Simulation summary

Calculations on a (110)-oriented surface of tetragonal Nb2Cr2CN in P4mm, tetragonal (4.3 Å thick film) with PBE (remark: doubtful: it includes the strain energy of another functional's geometry) yield a surface energy of 2.03 J/m².